formula, system, functional, remark, result
chlorine-covered Si(001) with a (2×1) reconstruction, "reaction GeCl2(g) + Cl* → GeCl3* (insertion in a surface bond) at a surface Ge atom next to Si, 2.36 nm² surface cell", transition-state theory on r2SCAN+rVV10, not checked against measurements, base-10 logarithm of the forward reaction rate constant (s⁻¹) from the adsorbed complex at 800 °C 8.7; base-10 logarithm of the forward reaction rate constant (s⁻¹) from the adsorbed complex at 1000 °C 9.2
Mo(110) clean surface, "reaction F* + H* → HF (ligand's removal by adsorbed hydrogen; following HF → F* + H*), surface cell area 1.12 nm²", transition-state theory on rev-vdW-DF2//r2SCAN+rVV10, not checked against measurements; the products lie above the transition state, log10 of the rate constant in s⁻¹ at 100 °C -9.8; log10 of the rate constant in s⁻¹ at 200 °C -4.8; log10 of the rate constant in s⁻¹ at 300 °C -1.5; log10 of the rate constant in s⁻¹ at 400 °C 0.8
amorphous SiO2 with 4.1 OH per nm², "etch step (*O)2SiF2 + HF(g) + H2O(g) → (*O)SiF3 + *OH + H2O(g) (HF breaking the Si-O back bond, with H2O as the proton's relay; once the site has reacted with 1 HF), at a site where one Si atom starts bonded to F at 1.57, F at 1.58, O at 1.59, O at 1.61 Å, 1.45 nm² cell", transition-state theory on ωB97M-V//r2SCAN+rVV10, "r2SCAN+rVV10 missed its lab check on barriers; one patch of a glass that a learned potential made; one site of one small amorphous model; the products lie above the transition state; the surface is metastable, as it has a lower form", "log10 of the surface reaction rate constant in s⁻¹ at 25 °C, from the adsorbed state 1.7; log10 of the surface reaction rate constant in s⁻¹ at 250 °C, from the adsorbed state 5.7; log10 of the surface reaction rate constant in s⁻¹ at 600 °C, from the adsorbed state 7.7"
"β-Ga2O3(010), hydroxylated, terminal OH 5.8 nm⁻², bridging OH 5.8 nm⁻²", "reaction OH* + aniline → NHPh* + H2O (surface group's replacement), surface cell area 1.37 nm²", transition-state theory on ωB97M-V//r2SCAN+rVV10, not checked against measurements; a higher saddle may lie on the way; the barrier may be largely the molecule's release from another site; the products lie above the transition state, "log10 of the surface reaction rate constant in s⁻¹, starting from the adsorbed state, at 100 °C -0.5; log10 of the surface reaction rate constant in s⁻¹, starting from the adsorbed state, at 200 °C 2.3; log10 of the surface reaction rate constant in s⁻¹, starting from the adsorbed state, at 300 °C 4.2; log10 of the surface reaction rate constant in s⁻¹, starting from the adsorbed state, at 400 °C 5.5"
hydrogen-covered germanium (001) 2×1 surface, "reaction H* + H* → H2(g) (recombinative desorption; both atoms leave one Ge atom) with both atoms from the first of two neighbouring top atoms that aren't dimerised (GeH-H and GeH-H), surface cell area 2.56 nm²", transition-state theory on HSE06-D3(BJ)//r2SCAN+rVV10, r2SCAN+rVV10 missed its lab check on barriers, log10 of the rate constant in s⁻¹ at 300 °C -1.0; log10 of the rate constant in s⁻¹ at 400 °C 1.2; log10 of the rate constant in s⁻¹ at 500 °C 2.8
hydrogen-terminated GaN(000-1) surface, "reaction Mg(C5H5)2(g) + H* → MgC5H5* + C5H6(g) (exchange with a surface group; the molecule's C atom bonds to the surface group's H atom, and the rest of the molecule stays on the surface) at a surface N atom, H-covered to 0.75 monolayer, 1.05 nm² periodic surface cell", transition-state theory on r2SCAN+rVV10, not checked against measurements; a lower path may exist, common logarithm of the rate constant in s⁻¹ for going from an intermediate over the barrier at 700 °C 5.3; common logarithm of the rate constant in s⁻¹ for going from an intermediate over the barrier at 900 °C 6.5; common logarithm of the rate constant in s⁻¹ for going from an intermediate over the barrier at 1100 °C 7.4
otherwise H-saturated Si(001)-2×1 with in-plane strain ε∥ = +1.5%, "reaction Cl* + H* → HCl(g) (recombinative desorption; both atoms leave one Si atom) with both atoms from the first of two neighbouring top atoms that aren't dimerised (SiH-Cl and SiH-H), surface cell area 2.44 nm²", transition-state theory on ωB97M-V//r2SCAN+rVV10 with a CCSD(T) cluster correction, r2SCAN+rVV10 missed its lab check on barriers, log10 of the rate constant in s⁻¹ at 400 °C -8.0; log10 of the rate constant in s⁻¹ at 600 °C -3.0; log10 of the rate constant in s⁻¹ at 800 °C 0.2; log10 of the rate constant in s⁻¹ at 1000 °C 2.4
β-Si3N4(0001) with 6.0 NH2 and 6.0 NH per nm², "reaction N-SiH2Cl* + NH3 → N-SiH2(NH2)* + HCl (co-reactant's ligand exchange; following N-H* + SiH2Cl2 → N-SiH2Cl* + HCl; the grafted Si is bonded to one NH of the surface), 1.50 nm² cell", transition-state theory on r2SCAN+rVV10, this method missed its lab check on barriers; the products lie above the transition state, "log10 of the surface reaction rate constant in s⁻¹, starting from the adsorbed state, at 300 °C 7.2; log10 of the surface reaction rate constant in s⁻¹, starting from the adsorbed state, at 400 °C 7.8"